Calculated properties

Calculations on diffusion of interstitial In in Ti2AlN [P63/mmc] with r2SCAN yield a magnetic moment of In at the transition state of 0 μ_B, a V_rel (saddle point) of 19.1 Å^3, a closest In-Al contact in the saddle-point configuration of 2.41 angstrom and a closest In-Ti contact in the saddle-point configuration of 2.76 angstrom. With r2SCAN, we obtain for O on P's site next to O on P's site in zinc-blende InP [F-43m] (charge 0, C2v symmetry, local vibrational mode: the 5th highest of 5, shared by the defect's O and O, in a phonon gap) (remark: its lab check passed, but had no case like this) a harmonic frequency of 205 1/cm and a harmonic mode frequency ω (¹⁸O/¹⁸O defect instead of ¹⁶O/¹⁶O) of 196 1/cm. Calculations on a Ti atom (bonded to 4 O) of intact adsorbed Ti(OiPr)4 on bare Ir(111) surface (at a coverage of 0.63/nm²) with RPBE ΔSCF on r2SCAN+rVV10 geometries (remark: not checked against measurements; less sure for a transition metal in a compound) yield a core-level Ti 2p3/2 binding-energy shift (relative to Ti bonded to 4 O in gaseous Ti(OiPr)4, after adding the adsorbate-free surface's work function) of -0.64 eV. With r2SCAN with HSE06 band edges, we obtain for an Ar interstitial in wurtzite BeO (using elemental reference phases for the atomic chemical potentials) (remark: a lower state may be missing; not checked against measurements) a formation energy ΔEf with the Fermi level at the center of the bandgap of 12.84 eV and a stable charge state q at midgap EF of 0.00 e. With r2SCAN on HSE06 geometries, we obtain for a substitutional C impurity at the Si site next to a substitutional S impurity at the O site in alpha-quartz SiO2 [P3221] (charge -1, spin 1/2, about C1 symmetry, nucleus: Si with 4 O at 1.61 to 1.63 Å, 2.62 Å from the atom with the most spin) (remark: a lower, rearranged state exists) an atomic spin population (Voronoi partitioning) of 0.005 electrons. Calculations on a Si-on-C antisite defect next to a vacancy on the C sublattice in 4H-SiC (minimum-energy configuration at every charge state) with HSE06 (remark: not checked against measurements) yield a relaxation volume in charge state +1 with the Fermi level at the valence band maximum of 13.0 Å^3, a V_rel (q = +1, EF = CBM) of 13.3 Å^3, a slope of defect formation energy vs. (001) biaxial tensile strain, charge state +1, Fermi level at VBM of -312 meV/%, a strain derivative of the defect formation energy for uniaxial stress along [100] (tensile strain positive), charge state +1, EF at the VBM, minimum over defect orientations of -198 meV/% and a strain coefficient of the formation energy (tension positive) for uniaxial loading along [100] with free lateral relaxation, most positive over orientations, charge +1, Fermi level at EV of -11 meV/%. With HISS, we obtain for Mg on Ga's site with added H near the interface of pseudomorphic Al0.25Ga0.75N on GaN(0001) (interface 1 (Al0.25Ga0.75N on Ga-polar GaN(0001)), 3.7 Å into the GaN) (remark: one site in one model; not checked against measurements) an Eb(H) at constant q = 0 (vs. free H atom, Eb > 0 means bound) of 3.96 eV, an energy released on binding a free H atom when EF lies at the top of the GaN valence band of 3.96 eV, a binding energy relative to an isolated H atom with the Fermi level at midgap of GaN (positive = bound) of 2.33 eV and a binding energy with respect to free atomic hydrogen for a Fermi level at the GaN conduction-band edge (positive means favourable) of 0.30 eV. With harmonic transition-state theory on optB88-vdW//rev-vdW-DF2, we obtain for the reaction Ti(N(CH3)2)3(Cp)* + H* → Ti(N(CH3)2)2(Cp)* + HN(CH3)2* on Si/Ti-terminated C54-TiSi2(131) (axes a < b < c) (remark: the same calculation in rev-vdW-DF2 missed its lab check on barriers; only an estimate, as no saddle converged) a log10 of the reverse rate coefficient in s⁻¹ per surface site at 300 °C, for unit coverages of the reacting species of -14.5. With r2SCAN ΔSCF on r2SCAN+rVV10 geometries, we obtain for a surface Mo atom (bonded to 10 Mo, and to F of the adsorbate; level with the adsorbate-free surface's top heavy atom; one of 2 alike) beside intact adsorbed CF3 on bare Mo(110) (coverage 0.89 per nm²) (remark: its lab check passed, but had no case like this) an EB(Mo 3d5/2) (EF = 0, calibrated to one experimental line) of 227.80 eV, a ΔBE(Mo 3d5/2) vs. the substrate peak of -0.09 eV, a ΔBE_initial(Mo 3d5/2) vs. substrate peak of 0.06 eV and a Mo 3d5/2 XPS shift due to final-state effects, measured from the substrate's own peak of -0.15 eV. Calculations on a Zn atom (bonded to 4 O; 3.72 Å from the defect) at an O vacancy holding two H (charge +2; as one H on metal and a hydroxyl; the missing O was bonded to 2 In and 2 Zn; nearest metals In at 2.1 Å, In at 2.2 Å, Zn at 2.6 Å, Zn at 3.1 Å and Zn at 3.2 Å) in amorphous In-Ga-Zn oxide (In:Ga:Zn = 2:1:3) with HSE06 on r2SCAN geometries (remark: such values missed their lab check; a learned potential made the glass) yield a ⁶⁷Zn NMR quadrupolar coupling parameter C_Q of -15.8 MHz. Calculations on a vacuum-separated Hf0.5Zr0.5O2 (211) slab containing 5 cation planes and constructed from the antipolar orthorhombic structure (space group Pbca) (indices based on a 10.0 × 5.2 × 5.1 Å unit cell, layered Hf/Zr ordering, 3 adsorbed HF per face, 90 Å² surface cell) with r2SCAN+rVV10 (remark: not checked against measurements; sensitive to the arrangement of H; the k-mesh can miss a band edge) yield an ionisation energy I measured to the upper of the slab's two vacuum levels of 7.85 eV, an ionisation energy I measured to the lower of the slab's two vacuum levels of 7.16 eV, an EA (higher-vacuum-level surface) of 3.40 eV, an EA (lower-vacuum-level face) of 2.71 eV and a calculated bandgap (counting any surface states) of 4.46 eV. With RPBE-D3(0) on r2SCAN+rVV10 geometries, we obtain for a single Ne atom on free-standing single-layer 1H-MoSe2 with a monovacancy in the upper Se plane (permeation TS) (remark: bonds of the sheet break open; new bonds form within the sheet) a size of the largest atomic magnetic moment antiparallel to the main moment, integrated over its PAW sphere of 0.29 μ_B and a m_max in the PAW sphere of 0.29 μ_B. Calculations on an O atom (neighbours Zn at 1.98 Å (which has 4 O), Zn at 2.04 Å (4 O), In at 2.20 Å (6 O), In at 2.24 Å (5 O)) in amorphous In-Zn-O with In:Zn = 1:3 (undefected host, quenched structure no. 6, broadening width 1 eV, energies corrected to reproduce the experimental peak in ZnO) with r2SCAN with half a core hole (remark: not checked against measurements; a learned potential made the glass) yield an O K-edge absorption intensity at the top of peak 1 of 2 (as a cross section) of 0.99 Mb and a cross section at the 2nd of 2 maxima in the O K-edge NEXAFS of 0.96 Mb. With r2SCAN molecular dynamics, we obtain for the Al PKA in AlF3 (α-AlF3, 6 F neighbours, 176-atom supercell at 0 K, PKA direction [-0.73 1 -0.27 0.68], 43° from the closest bond direction, impact parameter 0.8 Å with the F atom 3.6 Å ahead) a max. PKA displacement (E_PKA = 29.7 eV) of 3.62 angstrom. Calculations on an O atom (of a hydroxyl; neighbours Zn at 1.99 Å (which has 4 O), Ga at 2.01 Å (4 O), Zn at 2.25 Å (4 O); H at 0.992 Å; 0.99 Å from the defect) at interstitial H (charge +1; as a hydroxyl; nearest metals Zn at 2.4 Å, Ga at 2.4 Å, Zn at 2.6 Å, In at 2.7 Å and Ga at 3.3 Å) in amorphous phase of In-Ga-Zn-O with 1:1:4 cation stoichiometry (1 eV broadening, energies calibrated against the measured ZnO peak) with LAK with a full core hole on r2SCAN geometries (remark: such values missed their lab check; a learned potential made the glass; includes a lasting rearrangement of the glass) yield an E_onset (O K-edge, σ = 0.25 Mb) of 533.86 eV, a center of mass of the O K-edge XAS spectrum between 528 and 548 eV of 539.40 eV, a X-ray absorption peak energy Ep (O K edge, 1st of 2 peaks) of 538.2 eV and a photon energy of O K-edge absorption peak 2 of 2 of 544.0 eV. Calculations on a freestanding 1.19 nm thick membrane with (111) surface orientation, made of Ag [Fm-3m] (5 atomic planes, ordered array of 6.9 Cl adatoms per nm² on the upper surface, at 300 K, current flow in the [1-21] direction) with RPBE on rescaled r2SCAN geometries (remark: not checked against measurements; the adsorbed atoms are so close that they probably repel and overlap) yield a G_ball/W (ΔEF = -0.2 eV) of 11.9 G₀/nm, a G_ball/W (ΔEF = -0.1 eV) of 11.4 G₀/nm, a G_ball/W (ΔEF = +0.1 eV) of 10.8 G₀/nm and a G_ball/W (ΔEF = +0.2 eV) of 10.1 G₀/nm. Calculations on a substitutional Se impurity at the O site in baddeleyite (ZrO2) (charge +1, spin 1/2, on the O site with 3 Zr at a mean 2.09 Å, about C1 symmetry, nucleus: Se with 2 O at 2.42 to 2.58 Å and 4 Zr at 2.52 to 2.95 Å, part of the defect and with the most spin) with r2SCAN on HSE06 geometries (remark: this charge is never the stable one; the isotropic part lacks core polarization; in a test radical the isotropic part was over 25% off the all-electron value) yield an isotropic part of the ⁷⁷Se hyperfine interaction of 55.4 MHz and an axial part b of the ⁷⁷Se hyperfine interaction (A∥ = a_iso + 2b) of 307 MHz. Calculations on the dissociation of adsorbed RhCl3 into adsorbed RhCl2 and adsorbed Cl on the Si-terminated (011) surface of MnP-type RhSi (b < a < c setting) precovered with 15.2 H per nm² (1.58 nm² of surface per periodic cell) with rev-vdW-DF2 (remark: the saddle has no imaginary mode on a rigid slab) yield a Rh-Cl bond length in the transition state (breaking bond) of 3.26 angstrom, a transition-state net Bader charge of the adsorbate of -1.28 e and a ZPE correction to the forward barrier of -0.01 eV. Calculations on Si–H bond oxidation in SiH(OH)2-H by aqueous peracetic acid (PAA) (3 additional explicit water molecules, 1 M etchant, stepwise oxidation) with DLPNO-CCSD(T)/CBS//B3LYP-D4 plus ωB97M-V/SMD solvation (remark: this method missed its lab check) yield a ΔG(separated reactants → reactant complex) at 25 °C of 18.6 kJ/mol, a first transition-state Gibbs energy referenced to infinitely separated reactants (silicon–oxygen bond formation and 3 hydrogen transfers, 25 °C) of 77.8 kJ/mol, a G_rel of the 1st intermediate (adduct, T = 25 °C, referenced to separated reactants) of 39.6 kJ/mol, a relative Gibbs energy of the adduct INT2 (25 °C, separated reactants as zero) of 70.8 kJ/mol, a Gibbs energy of the third transition state relative to the separated reactants (H-O forms, Si-H breaks and O-O breaks, 25 °C) of 96.8 kJ/mol and a Gibbs free energy of the product complex relative to the separated reactants at 25 °C of -447.6 kJ/mol. Calculations on antipolar Pbca ZrO2 co-doped with 3.12% Sc on the cation sublattice and 1.56% Cl on the anion sublattice (σ = 0, single SQS configuration, Zr31ScO63Cl) with r2SCAN+rVV10 yield an effective coordination number around Cl of 3.0 and an average bond length of Cl of 2.454 angstrom. With r2SCAN on HSE06 geometries, we obtain for Ga on a lattice site next to S on a lattice site in diamond cubic Si [Fd-3m] (charge 0, spin 1/2, about C3v symmetry, nucleus: S with 3 Si at 2.39 to 2.40 Å and 1 Ga at 2.59 Å, part of the defect, 2.39 Å from the atom with the most spin) (remark: probably depends on the cell's size; the isotropic part lacks core polarization) an isotropic component of the sulfur-33 hyperfine interaction of 224 MHz and a ³³S anisotropic hf interaction constant b (A_parallel = a_iso + 2b) of 2.90 MHz. Calculations on InGaZnO4 (R3m) with Ce on 11.1% of the Zn sites (1.4×10²¹ cm⁻³) (crystal with Ga and Zn in separate layers, periodic array of neutral dopants, at the undoped r2SCAN lattice, no spin-orbit coupling) with HSE06 on r2SCAN geometries (remark: this method missed its lab check) yield an optical bandgap increase with EF raised rigidly in the undoped host bands to give the same electron count of 1.341 eV, an optical effective mass for the same electron doping modeled by a rigid Fermi-level shift in the undoped host of 0.455 m_e and an unscreened Drude plasma frequency of the pure host with equivalent rigid-band electron doping of 2.03 eV. With HISS, we obtain for an O vacancy near the interface of orthorhombic HfO2(100) on amorphous Al2O3 (3.9 Å into the amorphous Al2O3 from interface 2, at a site bonded to 3 Al) (remark: one site in one model; a nearby site is lower; a lower state of another sort isn't counted; includes a wider rearrangement of the stack; not converged with the cell's size; a lower structure may be missing; the same calculation in HSE06 missed its lab check) an effective correlation energy U (negative for negative-U behavior), charge state +1 of -1.18 eV. With G0W0@ωB97X-D3(BJ)//ωB97X-D3(BJ), we obtain for gaseous Co(NMe2)2 (name: bis(dimethylamido)cobalt) (remark: not checked against measurements) an ionization energy of occupied level 1, counted from the highest, degenerate levels grouped of 7.2 eV, an ionization energy of occupied level 2, counted from the highest, degenerate levels grouped of 7.5 eV, an ionization energy of occupied level 3, counted from the highest, degenerate levels grouped of 8.3 eV, an ionization energy of occupied level 4, counted from the highest, degenerate levels grouped of 8.4 eV, an ionization energy of occupied level 5, counted from the highest, degenerate levels grouped of 8.9 eV and an ionization energy of occupied level 6, counted from the highest, degenerate levels grouped of 9.3 eV.